DFT results

formula	symmetry	functional	remark	formation energy [eV/atom]
Fe2Al3Si	Fd-3m	LDA	doubtful: it includes the strain energy of another functional's geometry	-0.53
Ti2MoPd	P4/mmm	revTPSS	-	-0.42
VNi	Pm-3m	HSE	doubtful: it includes the strain energy of another functional's geometry	-0.21
V4MnIr5	P4/mmm	rMS-RPBEl	doubtful: it includes the strain energy of another functional's geometry	-0.47